First-principles data

* Ga₂O₃ in the amorphous state, Ga atom (bonded to 4 O; 3.21 Å from the defect) at an O vacancy holding one H (charge +1; as H on metal; the missing O was bonded to 3 Ga; nearest metals Ga at 1.8 Å, Ga at 2.0 Å, Ga at 2.3 Å, Ga at 3.1 Å and Ga at 3.2 Å): DFT-r2SCAN (remark: such values missed their lab check; a learned potential made the glass) C_Q(⁷¹Ga) 18.1 MHz, electric field gradient asymmetry parameter 0.79
* zinc-blende GaAs [F-43m], interstitial Ni: r2SCAN with HSE06 band edges (remark: a lower state may be missing; such peaks were too low in GaN) free-to-bound emission peak (radiative electron capture, initial q = +1) 0.91 eV
* the Σ3 (55-1)/(117)[1-10] asymmetric tilt grain boundary in CsCl-type NiAl: RPBE (remark: not checked against measurements; a lower structure may exist) separation energy 2.99 J m⁻²
* m-zirconium oxide, Si replacing Zr, net spin 1 μB at charge +1 and 0 μB at charge 0, in a metastable form at charge +1: DFT-r2SCAN (remark: from an extrapolated curve; such values missed their lab check) Franck–Condon relaxation energy in charge state +1 after a vertical transition from charge state 0 1.09 eV, HR factor, q = +1, starting at the q = 0 geometry 29
* elemental silicon-I, Au–H defect pair (Au_Si–Hᵢ), net spin 1 μB at charge -1 and 0 μB at charge -2: DD-r2SCAN + one-dimensional multiphonon theory with HSE06 coupling (remark: such values missed their lab check badly, and real capture can be far faster) direct multiphonon electron capture cross-section at 300 K, charge state -1 2.4e-17 cm²
* α-cristobalite SiO₂(101) slab with 4.9 single Si–OH groups per square nanometer of surface, reaction O-WF5* + H → O-WF4* + HF (ligand's removal by a hydrogen atom; following O-H* + WF6 → O-WF5* + HF; the grafted W is bonded to one O of the surface), 1.63 nm² cell: rev-vdW-DF2//r2SCAN+rVV10 (remark: not checked against measurements) Ea (from the adsorbed state) 0.25 eV, energy of the transition state with respect to the infinitely separated reactants 0.21 eV, reverse barrier from the adsorbed products 1.19 eV
* the reaction SiH4* → SiH3* + H* on Ru(0001) precovered with 2.5 acac per nm², 1.59 nm² cell, acac: acetylacetonate: harmonic transition-state theory on rev-vdW-DF2 (remark: this method missed its lab check on clean surfaces' barriers; may be too fast, as any rise to the separated fragments isn't counted) 300 °C reverse rate constant per site at unit coverages, log10(k/s⁻¹) 7.5
* Sc- and F-doped o-ZrO₂ (Pca2₁), Sc on 12.5% of cation sites and F on 6.25% of anion sites, stress-free, one quasi-random Zr28Sc4O60F4 cell: DFT (LDA) (remark: not checked against measurements) B_VRH 217 GPa, Hill-averaged shear modulus 105 GPa
* InGaZnO₄ in the amorphous state, 24 Ga atoms, defect-free, quenched sample 5: DFT-r2SCAN (remark: not checked against measurements; a learned potential made the glass) initial-state contribution to the gallium 1s binding-energy shift, averaged over the 18 atoms bonded to 4 O and referenced to the average of all gallium atoms -0.01 eV, initial-state contribution to the gallium 1s binding-energy shift, averaged over the 5 atoms bonded to 5 O and referenced to the average of all gallium atoms 0.11 eV
* second transition state in the aqueous cleavage of the B-N bond of B(NH2)(OH)-NHB(NH2)2 (a cluster model of boron nitride) by HF with H3O⁺, 3 further explicit waters, etchant at 1 mol/L, its parts already together, associative path; at this point: 3 H transfers: ωB97M-V/SMD//B3LYP-D4 Wiberg bond index (WBI) for the B-N bond to the departing group 0.81, IAO partial charge of the central B 0.90 e, charge of the departing N atom in the intrinsic atomic orbital basis -0.88 e
* a-GaZnO (Ga:Zn = 1:2), Ga atom (neighbours O at 1.82, 1.87 and 1.88 Å; nearest metal Zn at 2.85 Å; 1.79 Å from the defect) with the most spin in its sphere at an O vacancy (charge +1; the missing O was bonded to 1 Ga and 2 Zn; nearest metals Zn at 1.4 Å, Ga at 1.8 Å, Zn at 3.0 Å, Zn at 3.3 Å and Ga at 3.4 Å): LAK on r2SCAN geometries (remark: not checked against measurements; a learned potential made the glass; the isotropic part lacks core polarization; this form is never the stable one in HSE06) isotropic hyperfine coupling a_iso of gallium-69 2006 MHz, principal value of A(⁶⁹Ga) with the smallest magnitude 1931 MHz, ⁶⁹Ga HFC tensor principal value of intermediate magnitude 1931 MHz, largest-magnitude principal value of the ⁶⁹Ga hyperfine tensor 2156 MHz
* cyclo[C(CC)CCH(O)CHCHCH]* + O* → cyclo[C(CC)CCH(O)CCHCH]* + OH* on Mo(111): harmonic transition-state theory on RPBE//rev-vdW-DF2 log10 of the forward rate constant in site⁻¹ s⁻¹ at 200 °C and unit coverages -4.5, log10 of the forward rate constant in site⁻¹ s⁻¹ at 300 °C and unit coverages -1.5, log10 of the forward rate constant in site⁻¹ s⁻¹ at 400 °C and unit coverages 0.7, 300 °C reverse rate constant per site at unit coverages, log10(k/s⁻¹) 5.6
* bare Al(111) surface, Zn atom (in C2H5Zn; bonded to C, and to 3 Al of the surface) of reacted ZnEt2 (split into C2H5Zn (on Al) and C2H5 (on Al)), coverage 0.91 per nm²: r2SCAN ΔSCF on r2SCAN+rVV10 geometries (remark: not checked against measurements; other products may be lower) core-level Zn 2p3/2 binding-energy shift (relative to Zn bonded to 2 C in gaseous ZnEt2, after adding the adsorbate-free surface's work function) -2.96 eV, initial-state part of the Zn 2p3/2 shift (relative to Zn bonded to 2 C in gaseous ZnEt2, after adding the adsorbate-free surface's work function) 0.42 eV, final-state (screening) part of the Zn 2p3/2 shift (relative to Zn bonded to 2 C in gaseous ZnEt2, after adding the adsorbate-free surface's work function) -3.38 eV
* cubic MgO (100) slab model (rock salt, Fm-3m, 7 cation layers, no substrate), 3×3 cell, bare, doped with 1 Ca for Mg per 79 Å² cell, dopants in the middle layers: r2SCAN on r2SCAN+rVV10 geometries (remark: not checked against measurements) solution energy (taking up rock-salt CaO and giving off rock-salt MgO) 1.159 eV per Ca, unsigned change in vacuum-level step relative to the undoped film 0.00 eV
* the reaction W((CH3)3CN)* → W* + (CH3)3CN* on W(110): RPBE//rev-vdW-DF2 (remark: a bond is so stretched that an adsorbate may be little more than its pieces; a ligand is bound by another atom than usual; the saddle has no imaginary mode on a rigid slab; the path may not begin at the reactant's pose) activation barrier relative to the adsorbed reactant 0.81 eV
* otherwise H-covered 4H-SiC(112̄0), reaction H2(g) + Cl* → H* + HCl(g) (exchange with a surface group; the two bonds swap partners) at a surface Si atom, a neighbouring C bears H, 1.07 nm² cell: r2SCAN+rVV10 (remark: not checked against measurements) activation barrier from the adsorbed state 2.28 eV, TS energy vs. separated reactants 2.23 eV, reverse barrier from the adsorbed products 1.40 eV
* pristine Cu(111), reaction [C4H9S]* + RuCp2 → C5H5* + [C4H9S]Ru(C5H5) (RuCp2 = bis(cyclopentadienyl)ruthenium) at a full inhibitor layer of butanethiol (bound by BuSH → C4H9S* + ½ H2; 6.1 per nm²), less one molecule per cell,, 1.48 nm² cell, gas at 10 Pa: transition-state theory on optB88-vdW//r2SCAN+rVV10 (remark: not checked against measurements; from a constrained structure, not a true saddle; the products lie above the transition state; the top may be a constrained point on the way into the layer; with estimated vibrations) log10 of the net rate per site in s⁻¹ at 150 °C, for this reaction in the absence of competing ones -27.5, log10 of the net rate per site in s⁻¹ at 250 °C, for this reaction in the absence of competing ones -21.0, log10 of the net rate per site in s⁻¹ at 350 °C, for this reaction in the absence of competing ones -16.6
* dissociative electron capture by gaseous WF₃(NH₂) to form the WF₃⁻ anion and neutral NH₂: ωB97M-V//ωB97X-D3(BJ) (remark: not checked against measurements) thermodynamic threshold energy at 0 K 2.55 eV
* a random diamond-cubic Ge0.833Sn0.167 alloy: DFT-r2SCAN a-axis length 5.828 Å, average Ge-Ge bond length 2.479 Å, average Ge-Sn nearest-neighbor distance 2.620 Å, average Sn-Sn bond length 2.760 Å
* interstitial Li in amorphous Zr₂Al₂O₇, charge 0, mean over cells' lowest sites: DFT-r2SCAN (remark: a learned potential made the glass; charge or spin leaves the guest in some cells) net Bader charge of Li 0.90 e, net spin moment 1 μB
* α-trisilicon tetranitride, Ag replacing Si, on the 6c site with 4 N neighbours at a mean 1.74 Å: DD-RSH-CAM (remark: less sure for a partly filled d or f shell) (0/+1) defect level above the top of the valence band 0.87 eV, (0/+1) defect level below the bottom of the conduction band 6.39 eV, (-1/0) defect level above the top of the valence band 1.81 eV, (-1/0) defect level below the bottom of the conduction band 5.44 eV, (-2/-1) defect level above the top of the valence band 2.74 eV, (-2/-1) defect level below the bottom of the conduction band 4.52 eV
* complex of one oxygen vacancy and 2 hydrogen atoms near the a-HfO₂/a-In₃GaZn₂O₈ interface, 2.9 Å into the amorphous In3GaZn2O8 from interface 1: HISS (remark: one site in one model; not checked against measurements) binding energy against dissociation into 2 free H atoms (positive = bound), at EF = EC of amorphous In₃GaZn₂O₈ 5.22 eV
* *CH₃C → *CH₃ + *C on β-Mo₂N(001) (Mo/N-terminated): harmonic transition-state theory on rev-vdW-DF2 (remark: this method missed its lab check on barriers) base-10 logarithm of the forward reaction rate constant in s⁻¹ at 200 °C 6.0, base-10 logarithm of the forward reaction rate constant in s⁻¹ at 300 °C 7.4, base-10 logarithm of the forward reaction rate constant in s⁻¹ at 400 °C 8.5, 300 °C reverse rate constant per site at unit coverages, log10(k/s⁻¹) 4.9
* amorphous HfO₂ (6.7 F nm⁻²), reaction Hf* + 4 F* + 2 Zn(C2H5)2(g) → Hf vacancy + HfF2(C2H5)2(g) + 2 ZnF(C2H5)(g) at a top Hf atom (originally bonded to 5 F and 1 O), 1.19 nm² cell: ωB97M-V//r2SCAN+rVV10 (remark: r2SCAN+rVV10 missed its lab check on which materials etch; one patch of a glass that a learned potential made; the surface is metastable, as it has a lower form) overall reaction energy per removed atom 6.71 eV